Simulation summary

LaScGaN3 [Cc, no. 9] was studied in r2SCAN, where its cell volume per atom equals 15.2 Å^3/atom.
Within r2SCAN+D4, tungsten sulfoselenide [Pnnm, no. 58] is found to have a ρ of 8.35 g/cc and an energy above the convex hull of competing phases of -1 meV per atom.
Within HSE06, Rb2CdGeTe4 [I-42m, no. 121] is found to have a theoretical band-gap energy of 1.30 eV.
Li2HgSiTe4 [I-42m, no. 121] was studied in r2SCAN+rVV10, where its net spin moment equals 0.00 Bohr magnetons per atom.